Simulation summary

Formula	Symmetry	Case	Method	Remark	Result	experiment
Ba2SrPt3Sb3	R32, No. 155	(10-10) face, 9.1 Å film	optB88-vdW	-	DOS within ~0.2 eV of EF 0.531 states/eV per atom	-
CaMgH4	P21/m	neutral H vacancy (site 3 of 4), 24-atom cell	PBE0@PBE	doubtful	theoretical largest Eg near the Fermi energy 1.788 eV	-
alpha-PbO	P4/nmm	sheet, 3 layers	rev-vdW-DF2	-	cleaving energy 0.3 J m-2	-
skippenite (Bi2Se2Te)	R-3m, No. 166	two-dimensional (2D) nanosheet, 2 layers	LDA (VWN)	-	me* 0.08 m0	-
W	Im-3m	(111) surface, 10.1 Å film	PBE	-	surface energy 3.5 J m-2	W (Im-3m): mean surface energy 2.8 J/m² (crystal-vapor)
Ta3NbO10	Cm, No. 8	oxygen-site nitrogen (NO) (site 4 of 8), 5% N	PBE	-	total spin moment per cell 1 μ_B; largest local magnetic moment (spin contribution) 0.461 μ_B	-
In3GaAl2Sb6	P3m1	neutral In-on-Sb antisite (next to 4 Al), 36-atom cell	r²SCAN	-	mean outward displacement of first-shell atoms from the defect site -0.024 Å; max. displacement of host atoms 0.081 Å	-
ScAl	R-3m	Cd substituting for Al, under +4.5% of biaxial strain in the (111) plane, 1 in 16	PBEsol	-	substitution energy 0.1 eV	-